DFT results

When Rh self-diffusion along the Σ5 (001) twist grain boundary in fcc Rh is calculated with DFT-r2SCAN (remark: this method missed its lab check; may depend on the cell's width), the formation energy of the Rh self-interstitial is 1.67 eV.